Q: What does PBEsol give for the (1 0 1) surface plane of Cu<sub>4</sub>U<sub>2</sub>As<sub>5</sub> in #139 (11.7 Å thick film)?
A: The surface energy σ is 1.2 J/m².